[one-shot HSE06 on r2SCAN+rVV10 orbitals and geometries] a free-standing (100) film of 6 cation layers cut from brookite (Pbca) TiO2, indexed on a 9.2 × 5.4 × 5.1 Å cell, bare (remark: not checked against measurements; these methods wrongly put other TiO2 phases below rutile): relative energy with respect to the bulk rutile phase (P42/mnm) = 239.7 meV per cation, bulk energy difference ΔE (parent crystal minus P42/mnm rutile) = -42.7 meV per cation